formula  space group  case  theory  remark  result  experiment
low cristobalite (silicon(IV) oxide)  -  -  HSE06@PBE  -  calculated E_gap 7.41 eV  SiO2 (phase not stated): band gap = 9.0 eV (indirect)
InGaB2N4  I-42m, #121  -  r2SCAN meta-GGA  without LO-TO splitting  highest-frequency Γ mode without LO–TO splitting 907 cm^-1  -
IrSiGe  Pmn21, #31  -  HSE12  -  calculated E_gap 0.00 eV  -
K2NiF4-type Rb2MgF4  I4/mmm  +2% uniaxial strain along [100]  r2SCAN meta-GGA  without LO-TO splitting  highest-frequency Γ mode without LO–TO splitting 437 cm^-1  -
Zn4S2SeTe  C2/m, #12  -  r2SCAN meta-GGA  -  DOS near EF (about ±0.2 eV) 0.115 states/eV per atom  -
gallium orthoniobate (GaNbO4)  I-4, #82  -  GGA-PBEsol  -  static k value 4.3  -
In2SnF4  I4/mmm, #139  -  HSE06 hybrid DFT  -  calculated minimum direct band gap 2.792 eV  -
Ba2Au2Sn  Immm  -  GGA-PBEsol  -  lowest optical-branch frequency at the BZ center (negative for an imaginary mode) 51.65 cm^-1  -